{"compound": "AuCoS2", "space_group": "R-3m", "system": "Ni substituting for Co, 1 in 7", "method": "DFT-PBEsol", "remark": "doubtful", "net spin moment of the cell [μB]": 0.173, "largest spin moment on one atom [μB]": 0.069}
{"compound": "PdBiSe", "space_group": "P3m1", "system": "neutral N at an interstitial site (N_i), supercell size: 27 atoms", "method": "HLE17", "density of states within about 0.4 eV of the Fermi level [states/eV per atom]": 0.462}
{"compound": "BaSr5S2Te2Se2", "space_group": "Pm", "method": "DFT (r2SCAN)", "remark": "doubtful", "mean electron effective mass [m_e]": 0.40}
{"compound": "Rh4InSe8", "space_group": "F-43m", "system": "I substitutional on Se (ISe) (3-fold site), doped with 12.5% iodine", "method": "DFT (r2SCAN)", "lattice constant a [Å]": 10.68, "mean distance from the doped site to its 3 nearest neighbours [Å]": 2.655, "change in volume per atom [%]": 2.069}
{"compound": "LaAu3As2", "space_group": "P-1", "method": "PET-OMAD-S (machine-learned potential)", "formation energy [eV/atom]": -0.49}
{"compound": "RuNbO4", "space_group": "I4_1md", "system": "(110) slab, d_slab = 4.8 Å", "method": "DFT-PBEsol", "net magnetic moment [μB/atom]": 0.16}
{"compound": "Au13Cu2", "space_group": "P-1", "system": "(110) slab, d_slab = 7.9 Å", "method": "hybrid DFT (HSE06)", "theoretical band gap [eV]": 0.00}
{"compound": "IrB (iridium monoboride)", "space_group": "Pnma", "system": "(010) slab, d_slab = 7.7 Å", "method": "DFT (LDA)", "work function [eV]": 5.31}
{"compound": "Be2HgZnS4", "space_group": "Cm", "method": "v2-sregTM", "theoretical widest gap near the Fermi level [eV]": 2.005, "theoretical gap between filled and empty levels [eV]": 2.005}
{"compound": "magnesium metasilicate post-perovskite", "method": "HISS", "theoretical widest gap near the Fermi level [eV]": 8.638, "theoretical gap between filled and empty levels [eV]": 8.638, "experiment": "MgSiO3 (enstatite, Pbca): band gap = 8.8 eV (300 K, normal-incidence specular reflectance)"}
{"compound": "SnZrBr6", "space_group": "R-3", "system": "(11-20) slab, d_slab = 6.8 Å", "method": "r2SCAN+D3(BJ)-ATM", "ionization energy [eV]": 6.94}
{"compound": "YScCu", "space_group": "P4/nmm", "method": "DFT-PBEsol", "density of states within about 0.4 eV of the Fermi level [states/eV per atom]": 1.130}
{"compound": "Mg2ScNbO6", "space_group": "R3", "system": "P substituting for O (site 1 of 2), 1 in 24", "method": "MS0", "remark": "doubtful: it includes the strain energy of another functional's geometry", "substitution energy [eV]": 8.07}
{"compound": "antifluorite lithium oxide", "system": "Ru substitutional on Li (RuLi), 1 out of 32", "method": "PBEsol+U+SOC", "net spin moment of the cell [μB]": 2.987, "largest spin moment on one atom [μB]": 2.014, "largest orbital moment on one atom, in size [μB]": 0.234}
{"compound": "Ca2PdCuP2", "space_group": "P-6m2", "system": "Pt substitutional on Pd (PtPd), 1 out of 4", "method": "r2SCAN+rVV10", "remark": "doubtful", "density of states within about 0.4 eV of the Fermi level [states/eV per atom]": 0.253}
{"compound": "HfTi3Mn3Ir", "space_group": "Pmmm", "method": "DFT (r2SCAN)", "remark": "doubtful", "volume [Å³/atom]": 14.3}
{"compound": "Cu2ZnGaTe4", "space_group": "I-42m", "system": "In substitutional on Zn (InZn), 1 out of 4", "method": "DFT (r2SCAN)", "density of states within about 0.4 eV of the Fermi level [states/eV per atom]": 0.389}
{"compound": "FeCo4Al5", "space_group": "P4/mmm", "method": "SevenNet-0 (machine-learned potential)", "bulk modulus [GPa]": 188}
{"compound": "CuGaSTe", "space_group": "Cc", "system": "(010) slab, d_slab = 8.0 Å", "method": "DFT-PBEsol", "electron affinity [eV]": 3.94}
{"compound": "Y5RhAu4", "space_group": "P4/mmm", "system": "neutral Y monovacancy (VY) (site 2 of 3), supercell size: 40 atoms", "method": "DFT (r2SCAN)", "mean outward shift of the defect site's first shell of neighbours [Å]": 0.201, "largest shift of a host atom [Å]": 0.410}
{"compound": "Cu3AuAg2Zn8", "space_group": "Pm", "method": "PET-OMat-S (machine-learned potential)", "volume [Å³/atom]": 15.5}
{"compound": "SrBiO3", "space_group": "C2/c", "system": "Sn substitutional on Bi (SnBi) (site 2 of 2), 1 out of 8", "method": "SevenNet-l3i5 (machine-learned potential)", "substitution energy [eV]": -1.39}
{"compound": "Cu2CdSiS2Te2", "space_group": "Fmm2", "system": "(110) slab, d_slab = 14.4 Å", "method": "hybrid DFT (HSE06)", "theoretical band gap [eV]": 1.67}
{"compound": "YO2", "space_group": "C2/m", "system": "(010) slab, d_slab = 9.3 Å", "method": "SevenNet-0 (machine-learned potential)", "surface energy [J/m2]": 1.13}